First-principles data

compound & space group & theory & result \\
\hline
zirconium tribromide & #193 & DFT-HSE06 & size of the largest magnetic moment inside any zirconium atomic sphere 0.24 Bohr magnetons \\
Ni$_2$Tl$_3$F$_7$ & #65 & DFT-HSE06 & size of the largest magnetic moment inside any nickel atomic sphere 1.74 Bohr magnetons \\
Ag$_2$Ni$_3$HP$_3$O$_{12}$ & #46 & DFT-HSE06 & size of the largest magnetic moment inside any nickel atomic sphere 1.74 Bohr magnetons \\
LiNiMnO4 & Imma & DFT-HSE06 & size of the largest magnetic moment inside any manganese atomic sphere 2.65 Bohr magnetons; size of the largest magnetic moment inside any nickel atomic sphere 0.91 Bohr magnetons \\